Calculated properties

tetragonal CaAg2SbS4 (space group #119)
functional: r²SCAN
quadrupole coupling size (Sb): 64.0 MHz
highest NQR line (Sb): 19.2 MHz

hexagonal SrZn3As3 (space group #176)
functional: r2SCAN+rVV10
quadrupole coupling size (Zn): 14.3 MHz
highest NQR line (Zn): 4.24 MHz
field gradient Vzz (As): 7.12 ×10²¹ V/m²
field gradient's asymmetry (As): 0.11
quadrupole coupling size (As): 53.5 MHz
highest NQR line (As): 26.8 MHz

rhombohedral Ba2In15Bi2 (space group #166)
functional: r²SCAN
quadrupole coupling size (Bi): 487 MHz
highest NQR line (Bi): 81.2 MHz

trigonal CsBaAcBr6 (space group #163)
functional: r2SCAN+rVV10
quadrupole coupling size (Br): 33.3 MHz
highest NQR line (Br): 18.5 MHz

tetragonal ordered Ba0.5Sr0.5S (space group #129)
functional: r2SCAN+rVV10
quadrupole coupling size (Sr): 19.6 MHz
highest NQR line (Sr): 3.27 MHz

tetragonal Ba2Au3Sn4Ge (space group #115)
functional: r²SCAN
quadrupole coupling size (Ge): 50.4 MHz
highest NQR line (Ge): 8.41 MHz

Nb8Ni2PdSb4 (space group I-42m)
functional: r²SCAN
quadrupole coupling size (Ni): 19.4 MHz
highest NQR line (Ni): 9.81 MHz
field gradient Vzz (Pd): -0.35 ×10²¹ V/m²
field gradient's asymmetry (Pd): 0.00
quadrupole coupling size (Pd): 5.65 MHz
highest NQR line (Pd): 1.70 MHz

tetragonal Ta4Mo (space group #87)
functional: r²SCAN
quadrupole coupling size (Mo): 1.11 MHz
highest NQR line (Mo): 0.333 MHz

monoclinic NaGa2PaI8 (space group #10)
functional: r2SCAN+rVV10
quadrupole coupling size (Ga): 19.7 MHz
highest NQR line (Ga): 9.97 MHz

monoclinic Ca2AlWO6 (space group #14)
functional: r2SCAN+U
quadrupole coupling size (Al): 5.77 MHz
highest NQR line (Al): 1.72 MHz
field gradient Vzz (W): 11.3 ×10²¹ V/m²
field gradient's asymmetry (W): 0.19

Sr2Rh3CuAs4 (space group P-4m2)
functional: r²SCAN
quadrupole coupling size (Cu): 6.37 MHz
highest NQR line (Cu): 3.19 MHz

tetragonal CsInSnBr4 (space group #107)
functional: r2SCAN+rVV10
quadrupole coupling size (In): 246 MHz
highest NQR line (In): 41.0 MHz
field gradient Vzz (Sn): -2.01 ×10²¹ V/m²
field gradient's asymmetry (Sn): 0.00

AgZrTiS4 (space group Imm2)
functional: r²SCAN
quadrupole coupling size (Ti): 16.2 MHz
highest NQR line (Ti): 3.34 MHz

orthorhombic Ni5PdGa2 (space group #55)
functional: r²SCAN
quadrupole coupling size (Ga): 2.81 MHz
highest NQR line (Ga): 1.54 MHz

tetragonal Ba4AuIn2 (space group #139)
functional: r²SCAN
quadrupole coupling size (In): 292 MHz
highest NQR line (In): 48.7 MHz

trigonal BaAsTeO6 (space group #149)
functional: r²SCAN
quadrupole coupling size (As): 3.32 MHz
highest NQR line (As): 1.66 MHz
field gradient Vzz (Te): 2.30 ×10²¹ V/m²
field gradient's asymmetry (Te): 0.00
field gradient Vzz (O): 10.9 ×10²¹ V/m²
field gradient's asymmetry (O): 0.74

orthorhombic CsLuCdTe3 (space group #63)
functional: r2SCAN+rVV10
quadrupole coupling size (Lu): 823 MHz
highest NQR line (Lu): 176 MHz
field gradient Vzz (Cd): -4.92 ×10²¹ V/m²
field gradient's asymmetry (Cd): 0.50

orthorhombic La2MgIn (space group #47)
functional: r²SCAN
quadrupole coupling size (Mg): 3.53 MHz
highest NQR line (Mg): 1.06 MHz
field gradient Vzz (In): -10.4 ×10²¹ V/m²
field gradient's asymmetry (In): 0.95
quadrupole coupling size (In): 194 MHz
highest NQR line (In): 29.9 MHz

Cs2KYAs2 (space group Ibam)
functional: r2SCAN+rVV10
quadrupole coupling size (As): 40.7 MHz
highest NQR line (As): 20.3 MHz

rhombohedral Sr2Cu6GaAl (space group #166)
functional: r²SCAN
quadrupole coupling size (Cu): 20.2 MHz
highest NQR line (Cu): 10.8 MHz
field gradient Vzz (Ga): 7.75 ×10²¹ V/m²
field gradient's asymmetry (Ga): 0.00
quadrupole coupling size (Ga): 32.1 MHz
highest NQR line (Ga): 16.0 MHz

monoclinic Ca2ZrTaN4 (space group #10)
functional: r²SCAN
quadrupole coupling size (Ta): 637 MHz
highest NQR line (Ta): 137 MHz

triclinic AlP3N3HBr4Cl6 (space group #2)
functional: r2SCAN+rVV10
quadrupole coupling size (H): 0.199 MHz
highest NQR line (H): 0.159 MHz

VCoPt (space group Cmcm)
functional: r²SCAN
quadrupole coupling size (Co): 20.7 MHz
highest NQR line (Co): 4.40 MHz

tetragonal LaNiCuGaSn (space group #129)
functional: r²SCAN
quadrupole coupling size (Ni): 5.14 MHz
highest NQR line (Ni): 2.57 MHz
field gradient Vzz (Cu): 1.28 ×10²¹ V/m²
field gradient's asymmetry (Cu): 0.00
quadrupole coupling size (Cu): 6.83 MHz
highest NQR line (Cu): 3.42 MHz